Simulation summary

At the GGA-PBEsol level, monoclinic HfO₂ ((001)-plane biaxial strain: -1%) shows an electron effective mass m* of 1.44 m0.
At the TPSS level, cubic NaGeI₃ shows an electron effective mass m* of 0.08 m0.
According to PW91, Be₂Hg₃Zn₃S₈ (P3m1) (remark: doubtful: the gap is so narrow that the bands may be inverted) has an electron effective mass m* of 0.11 m0.
According to SCAN, MnO (R3̄m) (under uniaxial strain of -1% in the [112̄0] direction) has an electron effective mass m* of 0.33 m0.
According to r2SCAN+D4, Mg2ZnO3 (P-3m1) has an electron effective mass m* of 0.34 m0.
At the revPBE+D3(BJ) level, wurtzite AlN (P6₃mc) ((101̄0)-plane biaxial strain: -1%) shows an electron effective mass m* of 0.33 m0.
At the rev-vdW-DF2 level, WMoSTe₃ (Pmc2₁) ((001)-plane biaxial strain: +3%) shows an electron effective mass m* of 0.57 m0.
According to SCAN, monoclinic AlNbO₄ (C2/m) (remark: doubtful) has an electron effective mass m* of 1.36 m0.
According to GGA-PBEsol, Ni₃SO₆ (R3) has an electron effective mass m* of 1.80 m0.
At the GGA-PBEsol level, MnZnC₂O₆ (R3̄) shows an electron effective mass m* of 1.64 m0.
At the GGA-PBEsol level, SnGeSi₂O₈ (Pm) shows an electron effective mass m* of 0.33 m0.
At the r²SCAN level, BaPbPBr (Pmm2) shows an electron effective mass m* of 0.60 m0.
According to GGA-PBEsol, InSc₃Al₂N₆ (Cm) has an electron effective mass m* of 0.68 m0.
At the PBEsol+D3(BJ) level, GaS (R3m) (+2.4% uniaxial strain along [0001]) shows an electron effective mass m* of 0.42 m0.
At the r2SCAN+D3(BJ) level, WSe3 (P4/ncc) shows an electron effective mass m* of 0.37 m0.
At the PBEsol+U level, calcite-type GaBO₃ shows an electron effective mass m* of 0.54 m0.